the relaxation of a second structure type (r2SCAN) predicts that NaMgAs [P4/nmm, #129] has a DFT-calculated bandgap Eg of the half-Heusler polymorph of 1.57 eV.